DFT results

SevenNet-0 (machine-learned potential) run on NiCu2Sn4 in C2/m finished: volume = 19.4 Å^3/atom
DD-r2SCANH run on wolframite InTaO4 in P2/c, Nb substituting for Ta, 1 in 4 finished: calculated largest energy gap near the Fermi level = 6.040 eV, calculated occupied-unoccupied gap = 6.040 eV
r2SCAN run on monoclinic MgAu2F8 in P21/c, no. 14, Br_F center (site 1 of 4), 1 out of 32 finished: a = 5.546 Å, cell length b = 5.607 Å, lattice parameter c = 10.94 Å, average nearest-neighbor distance at the 2-coordinate dopant site = 2.515 Å, relative change in volume per atom = 4.876 %
PBEsol run on monoclinic ordered ZnS0.375Te0.625 in Pm, no. 6, Al_Zn center (site 6 of 8), 1 out of 16 finished: ΔE_sub = 0.74 eV
LDA run on monoclinic HfSn2S6 in C2/m, no. 12, nanosheet, 2 ML finished: ionisation energy = 6.72 eV
PET-MAD-S 1.6 (machine-learned potential) run on orthorhombic ScCoSn4 in Fmmm, no. 69, neutral Sc_Sn center (site 2 of 2), 24-atom simulation cell, with respect to the elemental phases finished: defect formation energy = -1.20 eV
MACE-MPA-0 (machine-learned potential) run on (100) tetragonal CePtSi surface in I41md, no. 109, d_slab = 6.1 Å finished: γ_surf = 1.31 J m-2
r2SCAN run on monoclinic La2Ti2SiO9 in C2/m, no. 12, Ce_La center (19-fold site), 1 out of 4 finished: M_tot per cell = 1 Bohr magnetons, largest on-site spin moment = 0.703 Bohr magnetons
r2SCAN run on (110) orthorhombic Zr3FeN surface in Cmcm, no. 63, d_slab = 9.3 Å finished: average distance from each atom to its closest neighbor = 2.211 Å, height difference between the highest and lowest nuclei in the film = 8.162 Å, minimum atomic pair distance r_min = 2.088 Å
r2SCAN+D3(BJ)+SOC run on Sr3Mg2Au3Sn in Amm2, (010) surface, 13.5 Å film finished: work function Φ = 2.78 eV
TM run on tetragonal Ru5CoAl6 in P4/mmm, no. 123, neutral N_i center, 24-atom simulation cell, with respect to the elemental phases (remark: doubtful: it includes the strain energy of another functional's geometry) finished: defect formation energy = 0.51 eV
AM05 run on monoclinic disilicon carbide in P2/m, no. 10, neutral C_i center, supercell of 24 atoms, under silicon-rich conditions (remark: doubtful: it includes the strain energy of another functional's geometry) finished: defect formation energy = 1.40 eV
HSE06 run on (101) tetragonal Co2CuAl3 surface in P4/mmm, no. 123, d_slab = 5.4 Å finished: DOS spin polarization near EF = 42.59 %, largest on-site spin moment = 1.690 Bohr magnetons
HSE06 run on SrN6 in Fddd, neutral N vacancy (3-fold site), 56-atom cell finished: average nearest-neighbor outward relaxation at the defect site = -0.779 Å, greatest distance moved by any host atom = 0.847 Å
PBEsol+DMFT run on wurtzite-stannite Cu2CdSiS4, Co_Cd center, 1 out of 4 finished: largest long-lived d-shell local moment in the paramagnetic state = 2.857 Bohr magnetons, largest unscreened (instantaneous) d-shell local moment = 2.893 Bohr magnetons
PBEsol run on (010) monoclinic Zr2AlSi2 surface in C2/c, no. 15, d_slab = 7.8 Å (remark: doubtful: the k-mesh, or the interpolation on it, may be too coarse) finished: work function Φ = 3.86 eV